DFT results

ωB97M-V//ωB97X-D3(BJ) predicts that gaseous CrO2(OH)(OtBu) (name: (tert-butoxo)(hydroxo)dioxochromium) (remark: not checked against measurements; the double hybrid and the other functionals disagree; the ion is at best metastable) has an adiabatic ionization potential of 9.72 eV.
DFT (r2SCAN) gives a suspended (110)-oriented film, 2.94 nm in thickness, of MoSi2 in I4/mmm, #139 (13 atomic layers, with 5.6 O atoms/nm² adsorbed in an ordered layer on the top face, 300 K, current along [1-10]) (remark: not checked against measurements) a ballistic conductance normalised to width of 6.97 G₀/nm, a Sharvin conductance per unit area of 0.183 ×10¹⁵ S/m², an area-normalized ballistic conductance relative to bulk of 1.63, a σ/σ_bulk in the constant relaxation time approximation with τ = τ_bulk of 1.03 and a fraction of the adsorbate-free film's ballistic conductance along the same lattice direction of 0.866.
PBEsol ΔSCF on r²SCAN+rVV10 geometries predicts that an N atom (in C8H20N2Si; bonded to 2 C and Si) of reacted SiH2(NEt2)2 (split into C8H20N2Si (on Ir) and 2 × H (on Ir)) on bare Ir(111) surface (coverage 0.63 per nm²) (remark: its lab check passed, but had no case like this; other products may be lower) has an EB(N 1s) (EF = 0, calibrated to one experimental line) of 398.15 eV.
r²SCAN+rVV10 predicts that the ligand transfer O* + SOBr2 → O-SOBr* + Br*, which hands Br to a top Zn atom (originally bonded to 3 O) on pristine wurtzite ZnO(10-10) (1.34 nm² cell) (remark: other bonds change too; the saddle covers only a later part of the step) has a r(Br-Zn) at the TS, bond formed of 3.01 angstrom, a r(S-O) at the TS, bond formed of 1.53 angstrom, a sulfur-bromine distance in the transition-state geometry, for the bond that breaks of 2.89 angstrom and a lower bound on the imaginary frequency of the first-order saddle point of 18 cm-1.
dielectric-dependent range-separated hybrid r²SCAN predicts that Lu on W's site in free-standing monolayer 2H-WSe2 (remark: a further charge may be stable) has a charge state with the lowest formation energy at midgap EF of -1 e, an upper limit of the stable charge-state range of 1 e and a lowest accessible stable charge state q of -2 e.
PBEsol on r²SCAN geometries predicts that the Zn_{Ta} defect in Ta in P4_2/mnm, #136 (the lowest of the inequivalent sites) (remark: not checked against measurements) has an E_sol(Zn) vs. bulk Zn of -0.05 eV.
DFT (r2SCAN) gives interstitial Os (Os_{i}) diffusion in TiSi2 in Fddd, #70 (axes a < b < c) an Os magnetic moment at the saddle point of 0 Bohr magnetons, a relaxation volume at the saddle point of 23.2 Å^3, a shortest Os-Si interatomic distance at the saddle point of 2.30 angstrom and a shortest Os-Ti interatomic distance at the saddle point of 2.51 angstrom.
DD-PBE0 on HSE06 geometries predicts that the Mg_{Hf}-H_{i} associate in polar orthorhombic HfO2 in Pca2_1, #29 (charge 0, spin 1/2, about C1 symmetry, nucleus: Hf with 7 O at 2.02 to 2.27 Å, 2.27 Å from the atom with the most spin) (remark: this charge is never the stable one; the electron may be partly the host's own; the isotropic part lacks core polarization) has an isotropic hyperfine coupling constant of ¹⁷⁷Hf of -14.3 MHz and a ¹⁷⁷Hf anisotropic hyperfine parameter b (A∥ = a + 2b) of -0.56 MHz.
rev-vdW-DF2 on r²SCAN+rVV10 geometries predicts that one hafnium atom on free-standing monolayer 1H-MoTe2 with oxygen in place of one tellurium of the upper face (remark: not checked against measurements; the top is a crossing of two electronic states; the atom pulls one of the sheet's from its place; from below, a trap on the path costs more to leave; assumes that the spin changes freely) has a permeation barrier through the sheet from the upper side, relative to the adsorption site where the atom lands of 3.95 eV and an energy barrier for penetration through the sheet from below, measured from the landing site of 0.11 eV.
r²SCAN+rVV10//rev-vdW-DF2 predicts that CH2CH(CH2)NH2 adsorbed on the (100) facet of NiAl with Al as the terminating layer (remark: the same calculation in rev-vdW-DF2 missed its lab check) has a reaction energy to form it from the gases CH4, NH3 and H2 of 0.59 eV.
DFT (PBEsol) predicts that the band of the Hf-Cl stretch of Cl bonded to Hf (one mode per cell) at the reacting site after the step HfCl4 → HfCl3* + Cl* on uncovered GaN(10-10) (1.0 nm² cell) (remark: not checked against measurements; the product may have lower forms; less sure, as it couples to atoms that were held) has an IR intensity per cell from the dynamic dipole normal to the surface of 22 km/mol.
DFT (r2SCAN) predicts that an O atom (bonded to 3 In and 1 Zn; 2.71 Å from the defect) at an O vacancy holding one H (charge -1; as H on metal; the missing O was bonded to 4 In; nearest metals In at 1.7 Å, In at 1.9 Å, In at 2.6 Å, In at 2.6 Å and In at 4.0 Å) in amorphous In-Ga-Zn oxide (In:Ga:Zn = 10:1:1) (remark: such values missed their lab check; a learned potential made the glass; it may ionize in a larger cell; metals trap two of the electrons, and in HSE06 such forms are almost never as stable as charge +1) has a C_Q (e²qQ/h) of ¹⁷O of 4.64 MHz and an EFG asymmetry parameter η of 0.40.
rev-vdW-DF2 predicts that atomic oxygen incorporated interstitially just below the (111)-oriented Pt surface (the most weakly bound atom of an adsorbed layer of 4.2 O atoms/nm² (2 per cell), with the others left on the surface, most stable site up to 2.15 Å deep) has an O vib. freq. (fixed host, min. of 3 modes) of 407 cm-1, a middle of the three vibrational frequencies of O (host atoms fixed) of 560 cm-1 and a vibrational wavenumber of O in the frozen host (highest of its three modes) of 598 cm-1.
PBEsol (partly with r²SCAN force constants) + T-matrix and Boltzmann transport gives the Ta_{i} defect in diamond cubic Si (charge +2, 3 unpaired electrons, no free-carrier scattering, 1e20 defects/cm³) (remark: the same calculation in r2SCAN missed its lab check on dopants that give free carriers; leaves out scattering by the defect's spin or reorientation) a 200 K lattice thermal conductivity of 54.5 W/m·K, a 400 K lattice thermal conductivity of 33.8 W/m·K and a 600 K lattice thermal conductivity of 25.4 W/m·K.
r²SCAN+rVV10 predicts that polar orthorhombic (Pca21) Hf0.5Zr0.5O2 with Zn on 3.12% of the cation sites and compensating vacancies on 1.56% of the O sites ((111) film at +2% biaxial strain, one quasi-random Zr16Hf15ZnO63 cell, uniform polarization reversal with the polar and spacer layers swapping roles) (remark: this method missed its lab check; another path to the same state is lower; real films switch at far lower fields) has a theoretical intrinsic coercivity from the steepest slope of the polarization-reversal path, forward of 13.1 MV/cm and an intrinsic Ec from the steepest slope of the path (backward) of 11.6 MV/cm.
HSE06 on r²SCAN geometries predicts that a Ga atom (bonded to 4 O; 3.93 Å from the defect) at interstitial H (charge -1; as a hydroxyl; nearest metals Ga at 2.5 Å, Ga at 2.6 Å, Ga at 2.9 Å, Ga at 3.2 Å and Ga at 3.2 Å) in amorphous Ga2O3 (remark: such values missed their lab check; a learned potential made the glass; it may ionize in a larger cell; metals trap two of the electrons) has a nuclear quadrupole coupling constant C_Q of ⁷¹Ga of -18.7 MHz.